DFT results

* Rb2CaSe2O6 (space group #166): r2SCAN net magnetic moment μ 0.00 μB/atom